RPBE on r2SCAN geometries run on molybdenum mononitride (MoN) (Pnma), yttrium diffusion via vacancies, on Mo's site, paired with a vacancy of Mo, axes b < c < a, rich limits set by the pure elements or spontaneous vacancies, ignoring other compounds (remark: the same calculation in r2SCAN missed its lab check; the perfect host can distort, which makes this less sure; a structure wasn't relaxed in its final electronic state; diffusion in real samples may be far faster) finished: diffusion activation energy at the equilibrium vacancy concentration under Mo-rich conditions = 2.93 eV, diffusion activation energy at the equilibrium vacancy concentration under N-rich conditions = 2.49 eV
PBEsol ΔSCF on r2SCAN+rVV10 geometries run on bare W(110), W atom (bonded to 6 F) of intact adsorbed WF6, coverage 0.88 per nm² (remark: not checked against measurements; at best metastable, as a reacted form is lower; less sure for a transition metal in a compound) finished: E_B(W 4f7/2) + Φ(adsorbate-free surface) − E_B(W 4f7/2 of W bonded to 6 F in gas-phase WF6) = -6.33 eV
HSE06 run on interstitial O in amorphous In-Ga oxide (In:Ga = 3:1), at a site where it rests at charge 0 as a peroxide ion, with O bonded to Ga at 2.07 Å, In at 2.25 Å, In at 2.61 Å, and O bonded to In at 2.05 Å, In at 2.19 Å (remark: a learned potential made the glass; not checked against measurements, and a related check on crystals missed; a single hole may be bound too weakly; one site in one model; includes a lasting rearrangement of the glass; a lower form of another sort isn't counted) finished: effective Hubbard correlation energy U of the defect = -0.50 eV
rev-vdW-DF2 run on CF2O/Ir(100) (remark: this method missed its lab check on binding energies) finished: adsorption free energy in the harmonic approximation at 200 °C and 10 Pa = 0.60 eV, adsorption free energy in the harmonic approximation at 300 °C and 10 Pa = 0.86 eV, adsorption free energy in the harmonic approximation at 400 °C and 10 Pa = 1.11 eV
HISS run on O vacancy in the near-interface region of SiO2 on strained Si0.75Ge0.25(110) (matched to Si), 2.4 Å into the amorphous SiO2 from interface 1, at a site bonded to 2 Si (remark: one site in one model; a metastable level in HSE06; not converged with the cell's size; the same calculation in HSE06 missed its lab check) finished: (+2/+1) charge transition level above the VBM of Si0.75Ge0.25 = 0.30 eV
HSE06 run on ordered Hf0.5Zr0.5O2 (Pc), (La(Hf)–Ta(Hf)) defect complex, an ordered alloy, in its lowest form at each charge (remark: the spin is unsure; not checked against measurements) finished: change in charged-state formation energy at E_F = VBM, q = -2, hydrostatic ΔV/V = -1.5% = 279 meV, change in charged-state formation energy at E_F = VBM, q = -2, hydrostatic ΔV/V = +1.5% = -275 meV, change in defect formation energy at -2% biaxial strain in the (001) plane for charge state -2, with the Fermi level at the VBM = 270 meV, change in defect formation energy at +2% biaxial strain in the (001) plane for charge state -2, with the Fermi level at the VBM = -377 meV, strain-induced shift in formation energy for charge state q = -2 with E_F at the valence band maximum, uniaxial stress along [100], ε = -1% = 21 meV, strain-induced shift in formation energy for charge state q = -2 with E_F at the valence band maximum, uniaxial stress along [100], ε = +1% = -34 meV
HSE06-D3(BJ)//r2SCAN+rVV10 run on Ge(111), with one H on each top Ge atom, etch step (*Ge)GeH2(OH) + HCl(g) → *GeH + GeH2Cl(OH)(g) (HCl breaking the last Ge-Ge back bond), 1.25 nm² cell (remark: its k-points omit Γ, so the gap may be too wide) finished: bottom of the slab's unoccupied states relative to vacuum at the end of the step, with any evolved gas removed = -3.05 eV
r2SCAN run on zircon-type ZrSiO4, Cd(Zr) finished: number of singly occupied orbitals in the 0 charge state = 0.0, number of singly occupied orbitals in the -1 charge state = 1, number of singly occupied orbitals in the -2 charge state = 0.0
r2SCAN with semicore states run on amorphous indium gallium zinc oxide with an atomic ratio of In:Ga:Zn = 2:1:3, Zn atom (bonded to 4 O at 1.88 to 2.03 Å), defect-free, quenched sample 6 (remark: such values missed their lab check; a learned potential made the glass) finished: C_Q (e²qQ/h) of ⁶⁷Zn = 20.6 MHz
r2SCAN run on monoclinic zirconium(IV) oxide (P21/c), (Ge(Zr)–Ge(Zr)) defect complex, charge -2 (remark: such values missed their lab check) finished: ΔE_B(O 1s) w.r.t. perfect bulk (initial-state approx., 1 atom, 4.4 Å from defect center) = -0.74 eV, ΔE_B(O 1s) w.r.t. perfect bulk (initial-state approx., 1 atom, 4.9 Å from defect center) = -0.51 eV
r2SCAN+rVV10 run on (01-12) surface of InF3, reaction In(OiPr)2* + F* + iPrOH(g) → In(OiPr)3* + HF(g) at a top In atom (originally bonded to 6 F), 1.17 nm² cell (remark: not checked against measurements; a state may be metastable) finished: ΔE of ligand uptake = 0.59 eV
DD-r2SCAN run on 4H-carborundum, (N(C)–N(i)) defect complex, on the quasi-cubic site of C, net spin 0 μB at charge +2 and 1 μB at charge +1 (remark: the pair isn't bound at some charges; such values missed their lab check) finished: ΔE_rel at q = +2, initial geometry q = +1 = 0.47 eV, Huang–Rhys factor on the q = +2 potential energy surface, starting from the q = +1 structure = 6.2, effective mode energy in charge state +2, one-dimensional +2/+1 configuration coordinate = 70 meV, ΔE_rel at q = +1, initial geometry q = +2 = 0.51 eV, Huang–Rhys factor on the q = +1 potential energy surface, starting from the q = +2 structure = 6.3, effective mode energy in charge state +1, one-dimensional +2/+1 configuration coordinate = 75 meV
rev-vdW-DF2 run on reaction AlH(CH3)2* → Al(CH3)2* + H* on Al-terminated RuAl(100) precovered with 11.2 CO per nm², 1.07 nm² cell (remark: this method missed its lab check on clean surfaces' barriers; the layer rearranges into a higher form than its reference, and a lower one may exist; an adsorbed state may be short-lived; the surface itself rearranges) finished: reverse reaction barrier with respect to separately adsorbed products = 0.94 eV
HSE06 on r2SCAN geometries run on amorphous indium gallium zinc oxide with an atomic ratio of In:Ga:Zn = 1:3:6, H atom (neighbours Zn at 1.71 Å (which has 3 O), Zn at 1.76 Å (4 O), Zn at 1.93 Å (4 O); nearest O at 2.40 and 2.54 Å) at interstitial H (charge -1; as H on metal; nearest metals Zn at 1.7 Å, Zn at 1.8 Å, Zn at 1.9 Å, Zn at 2.4 Å and Ga at 3.1 Å) (remark: such values missed their lab check, which had only other elements; a learned potential made the glass; usually not the lowest form at this charge; includes a lasting rearrangement of the glass) finished: quadrupolar coupling C_Q(²H) = 0.038 MHz, quadrupolar asymmetry parameter η_Q = 0.89
r2SCAN run on amorphous In-Zn oxide (In:Zn = 2:1), In atom (bonded to 6 O; 2.94 Å from the defect) at interstitial H (charge -1; as a hydroxyl; nearest metals Zn at 2.4 Å, In at 2.6 Å, In at 2.7 Å, Zn at 2.8 Å and In at 2.9 Å) (remark: not checked against measurements; a learned potential made the glass; it may ionize in a larger cell; metals trap two of the electrons, and in HSE06 such forms are almost never as stable as charge +1; includes a lasting rearrangement of the glass; without the cell's charged background, about 0.2 eV higher per unit of positive charge; with the core hole its sign may differ) finished: ΔE_B(In 1s, initial state) with respect to the pristine-film In average = 0.04 eV, initial-state In 1s core-level shift (CLS) from the same atom's binding energy in the pristine structure = 0.34 eV
HSE06 on r2SCAN geometries run on indium gallium oxide (amorphous, 1 In per 1 Ga), O atom (neighbours Ga at 1.90 Å (which has 4 O), Ga at 1.93 Å (4 O), Ga at 1.98 Å (5 O); 2.38 Å from the defect) at an O vacancy (charge 0; the missing O was bonded to 3 Ga; nearest metals Ga at 1.5 Å, Ga at 1.6 Å, Ga at 2.4 Å, In at 3.4 Å and Ga at 3.4 Å) (remark: such values missed their lab check; a learned potential made the glass) finished: ¹⁷O C_Q = 4.95 MHz, quadrupolar asymmetry parameter η_Q = 0.44
ωB97X-D3(BJ) run on the reactant complex of the gas-phase abstraction Ru(cymene)(chd) + CH3 → Ru(cyclo[CH2CHCHCHCHCH])(cymene) + CH4, doublet; chd: 1,3-cyclohexadiene, cymene: p-cymene finished: ΔS with respect to the free reactants at 298 K and 1 bar = -104.5 J/(mol K), total Hirshfeld charge of the reactant 1 fragment = -0.01 e, spin density summed over the first reactant's atoms = 0.03
HSE06 on r2SCAN+rVV10 geometries run on monoclinic ZrO2 (P21/c) alloyed with Mg and Nb at 6.25% and 12.5% of the metal sites, respectively, stress-free, one quasi-random Zr26Nb4Mg2O64 cell (remark: not checked against measurements) finished: energy difference from the polar Pca2_1 phase, E − E(Pca2_1) = -72.2 meV per formula unit
r2SCAN run on amorphous Ga-Zn oxide (Ga:Zn = 2:1), H atom (of a hydroxyl; nearest O at 0.975 and 2.20 Å; its O has Ga at 2.03 Å (which has 5 O), Ga at 2.04 Å (5 O), Zn at 2.11 Å (4 O)) at an O vacancy holding two H (charge +2; as one H on metal and a hydroxyl; the missing O was bonded to 2 Ga and 1 Zn; nearest metals Zn at 1.7 Å, Ga at 1.8 Å, Ga at 3.1 Å, Ga at 3.3 Å and Ga at 3.3 Å) (remark: such values missed their lab check, which had only other elements; a learned potential made the glass; includes a lasting rearrangement of the glass) finished: quadrupolar coupling C_Q(²H) = 0.269 MHz, quadrupolar asymmetry parameter η_Q = 0.03
r2SCAN run on heavily doped InSb (F-43m) with 3.12% substitution of Sb by P ([P] = 4.5×10²⁰ cm⁻³), periodic array of neutral dopants, at the undoped r2SCAN+rVV10 lattice, site symmetry -43m (remark: not checked against measurements) finished: average distance from P to its nearest neighbors = 2.616 angstrom, magnitude of the P off-centring from the lattice site = 0.00 angstrom, average nearest-neighbor distance of the replaced atom in the undoped crystal = 2.824 angstrom
harmonic transition-state theory on r2SCAN+rVV10//rev-vdW-DF2 run on the reaction N2O* → NO* + N* on Ru(0001) precovered with 1.9 (Cp) per nm², 1.59 nm² cell (remark: the same calculation in rev-vdW-DF2 missed its lab check on clean surfaces' barriers) finished: log10 k_fwd (s⁻¹) at 200 °C = 11.0, log10 k_fwd (s⁻¹) at 300 °C = 11.4, log10 k_fwd (s⁻¹) at 400 °C = 11.6, base-10 logarithm of the per-site reverse rate constant in s⁻¹ at 300 °C and unit coverages = -6.9, log₁₀ of the reaction probability per gas-surface collision at 300 °C, without blocking by the layer = 0.0
collision-limit rate theory on PBE0-D3(BJ)//ωB97X-D3(BJ) run on protonolysis reaction HfHCl3(g) + H2(g) → HfH2Cl2(g) + HCl(g) (remark: the same calculation in ωB97M-V missed its lab check on rates; no saddle was found, and the real rate may be far lower) finished: log10 of the upper-bound bimolecular rate constant in cm³/(molecule·s) at 100 °C (high-pressure limit) = -35.6, log10 of the upper-bound bimolecular rate constant in cm³/(molecule·s) at 200 °C (high-pressure limit) = -29.7, log10 of the upper-bound bimolecular rate constant in cm³/(molecule·s) at 300 °C (high-pressure limit) = -25.8, log10 of the upper-bound bimolecular rate constant in cm³/(molecule·s) at 400 °C (high-pressure limit) = -23.1
r2SCAN run on gallium mononitride (GaN), (Li(Ga)–Sn(Ga)) defect complex, charge -1, Cs symmetry, local vibrational mode: the 5th highest of 9, in a phonon gap finished: squared amplitude of the normalised mass-weighted eigenvector on one N atom at a distance of 2.04 Å from the defect Li = 0.40, kinetic energy distribution (KED) fraction for the Li atom in the defect = 0.32, KE(N)/KE(mode) for N at 2.00 Å from defect Li (higher ratio of 2 such atoms) = 0.06, kinetic energy distribution (KED) fraction for the more weakly contributing of 2 N atoms located 2.00 Å from the defect Li = 0.06, tilt of the defect Li atom's oscillation direction away from the c-axis = 36 degrees
HSE06 run on zinc-blende GaAs (F-43m), interstitial W, charge +2, spin 1, about C3v symmetry, nucleus: As with 4 Ga at 2.46 to 2.55 Å and 1 W at 2.85 Å, 2.85 Å from the atom with the most spin, mean of 3 alike (remark: the isotropic part lacks core polarization; in a test radical the isotropic part was over 25% off the all-electron value) finished: ⁷⁵As isotropic hyperfine coupling constant a_iso = -4.17 MHz, ⁷⁵As anisotropic HFCC (A∥ − A_iso)/2 = 6.58 MHz
optB88-vdW//rev-vdW-DF2 run on the reaction Al(N(CH3)2)2(EtCp)* → Al(N(CH3)2)2* + (EtCp)* on Al/Ir-terminated IrAl(110) (remark: the same calculation in rev-vdW-DF2 missed its lab check; an adsorbate's ring lies on the surface, and has nearly left its metal) finished: forward activation barrier from the adsorbed reactant = 0.62 eV
r2SCAN+rVV10//rev-vdW-DF2 run on elementary step *CH3CH(CH3)OH → *CH3CH(CH2)OH + *H on Rh(111) in the presence of 1.9 adsorbed MeCp per nm², 1.57 nm² cell (remark: the same calculation in rev-vdW-DF2 missed its lab check on clean surfaces' barriers; any barrier to entering the layer is left out; the slab's lower magnetic state isn't used) finished: apparent activation energy relative to the gas-phase reactant = -0.19 eV
r2SCAN run on interstitial metal atom, Pb, in a-SiN:H with hydrogen concentration of 20 at.%, charge +3, mean over cells' lowest sites (remark: the glass is a bond-switching model; charge or spin leaves the guest in some cells; the guest binds to a flaw of the glass in some cells) finished: net atomic charge of Pb from Bader analysis = 1.10 e, M_tot = 1 Bohr magnetons
r2SCAN run on gallium zinc oxide (amorphous, 1 Ga per 5 Zn), O atom (bonded to 1 Ga and 3 Zn; 2.89 Å from the defect) at interstitial H (charge +1; as a hydroxyl; nearest metals Ga at 2.4 Å, Zn at 2.4 Å, Zn at 2.5 Å, Ga at 2.6 Å and Zn at 2.7 Å) (remark: such values missed their lab check; a learned potential made the glass; the sign means little, as η is near 1) finished: ¹⁷O C_Q = -3.07 MHz, quadrupolar asymmetry parameter η_Q = 0.94
r2SCAN run on YAG (yttrium aluminium garnet), Fe(i) finished: d_min(Fe–O), q = +3 = 1.78 angstrom, d_min(Fe–O), q = +2 = 1.82 angstrom, d_min(Fe–O), q = +1 = 1.84 angstrom, d_min(Fe–O), q = 0 = 1.98 angstrom, d_min(Fe–O), q = -1 = 1.85 angstrom
HSE06 run on zinc-blende CdS (F-43m), K on Cd's site (remark: a charge may not be stable; not checked against measurements) finished: ε(2+/+) − E_v = 0.09 eV, E_c − ε(2+/+) = 2.02 eV
r2SCAN+rVV10//rev-vdW-DF2 run on reaction Si2Cl6* → 2 SiCl3* on Co/Si-terminated CoSi(100) precovered with 6.8 Cl per nm², 1.17 nm² cell (remark: the same calculation in rev-vdW-DF2 missed its lab check on clean surfaces' barriers; the energy of spin polarization is rev-vdW-DF2's; the layer rearranges into a higher form than its reference, and a lower one may exist; only an estimate, as no saddle converged; the slab's lower magnetic state isn't used; it binds differently on the clean surface) finished: change in apparent activation energy relative to the clean surface, both measured from the gas phase = 4.86 eV
r2SCAN on r2SCAN+rVV10 geometries run on Tc-doped 2H-MoSe2 (P63/mmc) with 4.17% of Mo sites substituted (6.7×10²⁰ cm⁻³), bulk layered crystal, periodic array of neutral dopants, at the undoped r2SCAN+rVV10 lattice, site symmetry mm2, no spin-orbit coupling (remark: not checked against measurements; another form is close in energy, and other methods may prefer it) finished: calculated mean energy of the majority-spin Tc d level in the gap above the valence band edge = 0.66 eV, calculated E_min(Tc d, majority spin, gap) − E_VBM = 0.54 eV, calculated E_top of the majority-spin Tc d gap level − E_VBM = 0.73 eV, occupancy of the majority-spin in-gap Tc d level = 100 %, Tc weight of the majority-spin Tc d level in the band gap = 28 %